First-principles data

crystal, space group, system, method, remark, electron affinity χ [eV], measured
Pb5S4Te (100), C2/m, d_slab = 12.4 Å, LDA, -, 4.13, -
Mg4ZnO5, I4/mmm, "(110) surface, 6.3 Å film", PBEsol, -, 2.35, -
W2SSe3, P2/m, "freestanding sheet, thickness 1 layer", PBE+D3(BJ), doubtful, 3.68, -
RuSe2, Pa-3, "(001) surface, 5.9 Å film", r²SCAN, -, 4.34, -
HfTiO4 (hafnium titanate), P2_1/m, "(010) slab, d_slab = 5.8 Å", PBEsol+U, -, 3.17, -
HfZrO4, Pmmn, "(100) surface, 7.1 Å film", HSE06@PBE, -, 1.60, -
rocksalt rubidium bromide (110), Fm-3m, d_slab = 9.7 Å, LDA, -, 1.34, -
GeSnO4 (001), P2_1/c, d_slab = 7.7 Å, HSE06@PBE, -, 5.83, -
CuPt-ordered InAlP2, R3m, "(11-20) surface, 8.0 Å film", PBEsol, -, 4.17, -
InAs (indium monoarsenide), Pa-3, "(001) slab, d_slab = 11.3 Å", PBEsol, -, 4.44, InAs (F-43m): electron affinity = 4.9 eV (300 K)
h-BN-type magnesium monoxide (0001), -, d_slab = 10.6 Å, HSE06, -, 1.88, MgO (Fm-3m): electron affinity = 1.2 eV
SiO2 (silicon(IV) oxide), I4_1/amd, "(100) slab, d_slab = 3.5 Å", PBEsol, -, 3.18, SiO2 (amorphous): electron affinity = 0.9 eV (298 K)
TaRhO4 (110), I4_1md, d_slab = 7.1 Å, r²SCAN, -, 6.11, -
BiSb3Te6, -, "neutral Te vacancy (site 6 of 6) in a sheet, 20-atom cell", LDA, -, 4.56, -
Zn2Mg3O5 (001), Immm, d_slab = 22.5 Å, PBEsol, -, 2.93, -
In8Te4SeS3, -, sheet, HSE06, doubtful, 3.85, -